{"compound": "InGaZnO4 in the amorphous phase", "system": "O atom (bonded to 2 In, 1 Ga and 1 Zn; 3.58 Å from the defect) at an O vacancy (charge 0; the missing O was bonded to 1 In, 1 Ga and 1 Zn; nearest metals In at 1.8 Å, Zn at 1.9 Å, Ga at 2.3 Å, In at 2.9 Å and In at 3.5 Å)", "method": "LAK on r2SCAN geometries", "remark": "such values missed their lab check; a learned potential made the glass", "¹⁷O quadrupole coupling constant (C_Q) [MHz]": -2.18}